{"formula": "(0001) face of ruthenium with 25% of its hcp hollows filled by oxygen in a 2×2 superstructure", "case": "Cl atom (in ClHSi; bonded to Si, and to Ru of the surface) of reacted SiH3Cl (split into ClHSi (on O and Ru) and 2 × H (on Ru)), adsorption density 0.99 nm⁻²", "xc": "PBEsol ΔSCF on r2SCAN+rVV10 geometries", "remark": "not checked against measurements; other products may be lower", "ΔEB(Cl 2p3/2) relative to Si-bonded Cl in SiH3Cl gas with the surface's pre-adsorption work function added [eV]": -1.99}
{"formula": "bare α-Al2O3(0001)", "case": "Cl atom (bonded to Hf) of intact adsorbed HfCl4, coverage 0.73 per nm²", "xc": "HSE06 ΔSCF on r2SCAN+rVV10 geometries", "remark": "not checked against measurements; at best metastable, as a reacted form is lower", "Cl 2p3/2 binding energy shift relative to Cl bonded to Hf in gas-phase HfCl4 [eV]": -2.84}